First-principles data

We ran WC on CaTe [Pm-3m] (at 1.5 GPa) (remark: doubtful: it includes the strain energy of another functional's geometry) and found that its enthalpy per atom referenced to the NiAs-type polymorph is 254.9 meV per atom.